Calculations on Pb4Bi2Po2S5 (R-3m, #166) with HSE06 yield a computed Eg (monolayer) of 1.05 eV. With r²SCAN+rVV10, we obtain for tellurium disulfide (P-3m1, #164) a monolayer EA of 5.46 eV, a monolayer thickness excluding van der Waals radii of 3.09 angstrom, a monolayer strain on release from the crystal of -0.2 %, an interlayer spacing in the crystal of 5.90 angstrom and a closest interlayer contact distance of 3.56 angstrom.